Computed values

Compound, System, Method, Remark, IR intensity per cell with the field normal to the surface [km/mol]
Q³ α-cristobalite SiO2(101) surface (4.9 SiOH nm⁻²), "band of the Hf-Cl stretch of Cl bonded to Hf (mixed with the Hf-O stretch of OH bonded to Hf and Si; the lower in wavenumber of 2 such; one mode per cell) at the reacting site after the step O-HfCl3* + MeOH → O-HfCl2(OMe)* + HCl (earlier: HfCl4 binds at O-H and loses Cl as HCl), 1.6 nm² per periodic cell", DFT-PBEsol, "not checked against measurements; the product may have lower forms; less sure, as it couples to atoms that were held", 4.8